DFT-HSE06 gives langasite-type Ca3Al3TaSi2O14 a calculated E_g of 6.43 eV.
DFT-HSE06 predicts that tetragonal ZrGeO4 (No. 88) has a calculated E_g of 5.79 eV.
DFT-HSE06 gives Lu12Y11MoO26(O2)11 (Cm) a calculated E_g of 2.34 eV.
DFT-HSE06 predicts that Bi3O2S3 (I4/mmm) has a calculated E_g of 0.84 eV.
DFT-r2SCAN predicts that ZrTa63N64 (Fm-3m) (no spin) has a calculated E_g of 0.00 eV.
DFT-HSE06 predicts that antifluorite Rb2Te has a calculated E_g of 2.66 eV. Experiment gives Rb2Te (phase not stated) a band gap of 3.3 eV.
DFT-HSE06 predicts that monoclinic Cu4CdSi2S7 (No. 9) has a calculated E_g of 2.60 eV.
DD-r2SCANH with spin-orbit coupling gives tetragonal Cs3ScF6 (No. 128) a calculated E_g of 11.52 eV.
r2SCAN+rVV10 predicts that AgGaGe2Se6 (Cc) has a calculated E_g of 1.49 eV. When AgGaGe2Se6 (phase not stated) is measured, the optical gap is 2.32 eV (single crystal, 100 K, photon energy at absorption coefficient 300 cm-1, optical absorption edge).
DFT-HSE06 predicts that trigonal Ga4Al2O9 (No. 165) has a calculated E_g of 5.56 eV.
r2SCAN+rVV10 predicts that tetragonal BiAl2Se4 (No. 126) has a calculated E_g of 2.66 eV.
r2SCANh predicts that HgBe15Se8S8 (Fmm2) has a calculated E_g of 3.39 eV.
DFT-r2SCAN predicts that hexagonal Y4SnN3 (No. 194) has a calculated E_g of 0.00 eV.
HSE06+D3 gives monoclinic ordered Bi2Te2.5S0.5 (No. 8) a calculated E_g of 0.63 eV.
DFT-r2SCAN gives Ba3Er2O5Te (P4/mmm) (remark: 4f levels left out) a calculated E_g of 2.59 eV.
DFT-HSE06 gives orthorhombic Ba4BiInO8 (No. 65) a calculated E_g of 2.65 eV.